formula; symmetry; system; functional; remark; result
Sr2ZrAlO6; Fm-3m; neutral Sr-on-Zr antisite, 40-atom cell, from the pure elements; optB88-vdW; doubtful: it includes the strain energy of another functional's geometry; E_f 9.6 eV
Pt2Ni; I4/mmm; (100) surface, 5.4 Å film; HSE06; doubtful; vacuum work function 5.1 eV
BaScAuS₃; No. 11; (010) facet, 5.9 Å thick; LDA; -; conduction band minimum below the vacuum level 3.8 eV
Mg₄SnSiO₈; No. 12; neutral O monovacancy (V_{O}) (next to 3 Mg and 1 Si), 28 atoms per supercell, pure elements as reference; r²SCAN+rVV10; doubtful: it includes the strain energy of another functional's geometry; E_f 7.0 eV